r2SCAN+rVV10//rev-vdW-DF2 predicts that the reaction Al(C2H5)3* → Al(C2H5)2* + C2H5* on Al/Ni-terminated NiAl(110) precovered with 3.0 (EtCp) per nm² (1.64 nm² cell) (remark: the same calculation in rev-vdW-DF2 missed its lab check on clean surfaces' barriers; it may split as it lands) has a reaction barrier measured from the adsorbed reactant of 1.72 eV. RPBE//rev-vdW-DF2 predicts that the surface reaction Hacac(ads) → acac(ads) + H(ads) on Rh(100) (Hacac: acetylacetone (enol), acac: acetylacetonate) has a reaction barrier measured from the adsorbed reactant of 0.91 eV and a transition-state level on the energy profile, with the gas-phase reactant as zero of 0.66 eV. rev-vdW-DF2 gives MoO2Br2(ads) → MoOBr2(ads) + O(ads) on Mo(321) at a CO precoverage of 7.2 nm⁻² (A = 1.11 nm²) (remark: this method missed its lab check on clean surfaces' barriers; the layer rearranges into a higher form than its reference, and a lower one may exist; it may split as it lands) a reaction barrier measured from the adsorbed reactant of 0.57 eV. optB88-vdW//rev-vdW-DF2 gives the reaction Si2H6* → 2 SiH3* on Ni/Si-terminated NiSi(111) precovered with 1.9 dmap per nm² (1.54 nm² cell, dmap: 1-dimethylamino-2-propoxide) (remark: the same calculation in rev-vdW-DF2 missed its lab check on clean surfaces' barriers; an adsorbed state may be short-lived; the layer has a lower arrangement that the search missed) a reaction barrier measured from the adsorbed reactant of 0.55 eV. r2SCAN+rVV10//rev-vdW-DF2 gives the reaction Ru(cyclo[CH2CHCHCHCHCH])(PhEt)* → Ru(PhEt)* + cyclo[CH2CHCHCHCHCH]* on Ru(0001) (PhEt: ethylbenzene) (remark: the same calculation in rev-vdW-DF2 missed its lab check; an adsorbate's ring lies on the surface, and has nearly left its metal; only an estimate, as no saddle converged) a reaction barrier measured from the adsorbed reactant of 0.46 eV. rev-vdW-DF2 gives NH3* → NH2* + H* on Ir(111) with 2.5 Me-amd per nm² (1.61 nm² cell, Me-amd: N,N'-dimethylacetamidinate) (remark: this method missed its lab check on clean surfaces' barriers) a reaction barrier measured from the adsorbed reactant of 1.07 eV and a reverse activation energy relative to the separately adsorbed products of 0.91 eV. optB88-vdW//rev-vdW-DF2 gives dissociation of adsorbed CoCl2 into CoCl* and Cl* on Si-terminated CoSi2(111) bearing 5.4 CH3 per nm² (A = 1.12 nm²) (remark: the same calculation in rev-vdW-DF2 missed its lab check on clean surfaces' barriers; the surface itself rearranges; the layer rearranges into a lower form than its reference; the saddle has no imaginary mode on a rigid slab) a reaction barrier measured from the adsorbed reactant of 0.48 eV and a reverse activation energy relative to the separately adsorbed products of 0.95 eV. rev-vdW-DF2 gives the reaction Cu(dmap)2* → Cu(dmap)* + dmap* on Al-terminated θ-CuAl2(001) precovered with 16.4 H per nm² (1.83 nm² cell, dmap: 1-dimethylamino-2-propoxide) (remark: this method missed its lab check on clean surfaces' barriers; the surface itself rearranges; a bond is so stretched that an adsorbate may be little more than its pieces; the layer rearranges into a higher form than its reference, and a lower one may exist; an adsorbed state may be short-lived; it may split as it lands; may include a further rebuilding of the surface) a reaction barrier measured from the adsorbed reactant of 0.09 eV. optB88-vdW//rev-vdW-DF2 predicts that SiClCH3* → CH3* + SiCl* on Si-terminated Mo5Si3(110) (remark: the same calculation in rev-vdW-DF2 missed its lab check) has a reaction barrier measured from the adsorbed reactant of 1.63 eV.